- LuScAu₂O₆ (P2/m): PET-MAD-S 1.6 (machine-learned potential) (remark: without LO-TO splitting) highest phonon wavenumber at q = 0 (without LO–TO splitting) 748 cm⁻¹
- cubic perovskite lithium tantalate: optB88-vdW calculated lowest direct bandgap 3.155 eV [lab value: LiTaO3 (R3c): smallest direct gap 4.9 eV (298 K)]
- In₄N₂AsSb (Pmm2): DFT-r2SCAN cell parameter a 3.914 Å, length of lattice vector b 8.030 Å, length of lattice vector c 5.743 Å, ρ 6.291 g/cm^3, ⟨dNN⟩ 2.359 Å
- WMo₅ (Cmmm): DFT-r2SCAN DOS within ~0.2 eV of EF 0.548 states/eV per atom, Drude ħω_p (rms average over x, y and z) 8.159 eV, direction-averaged ρλ 6.815 10⁻¹⁶ Ω m²
- Ba₂SrPbS₄ (P2/m): DFT-PBEsol Debye temperature (elastic) 254.8 K
- In₄AlPAs₄ (Imm2), at 1.5 GPa: r2SCAN+rVV10 calculated lowest direct bandgap 0.821 eV
- CoMo₃ (Immm), -0.5% uniaxial strain along [001]: PBEsol+DMFT largest lasting magnetic moment of any d shell in the paramagnetic regime 0.837 μB, max. d-shell μ_inst 1.760 μB, quasiparticle mass renormalization 1.902
- AlGa5N6 (R3): DFT-PBEsol calculated lowest direct bandgap 2.257 eV
- SbRh₃ (Pm3̄m): DFT-r2SCAN DOS within ~0.2 eV of EF 0.459 states/eV per atom, ⟨vF⟩ 3.764 10⁵ m/s
- wurtzite indium antimonide (P6₃mc), -4.5% biaxial strain in the (0001) plane, other dimensions held: DFT-r2SCAN wavenumber of the lowest-lying optical phonon at the Brillouin zone centre (negative if imaginary) 23.86 cm⁻¹
- Ag2ZnSiS2Te2 (Fmm2): DFT-r2SCAN ρ 5.178 g/cm^3, ⟨dNN⟩ 2.385 Å, cell parameter a 7.855 Å, length of lattice vector b 8.346 Å, length of lattice vector c 12.30 Å, average distance d_avg from Te to the 4 nearest atoms 2.682 Å
- RbNaAg₂Te₂ (P3̄m1): DFT-PBEsol elastic constant C13 17.13 GPa, elastic constant C33 20.72 GPa, elastic constant C44 12.37 GPa, Poisson's ratio (Voigt–Reuss–Hill average) 0.272, polycrystalline P-wave velocity 2.899 km s⁻¹, transverse acoustic velocity vT in polycrystalline form 1.621 km s⁻¹